DFT results

BaMg3HgTe5 in P213
functional: r2SCAN+rVV10
cell volume per atom: 35 Å³ per atom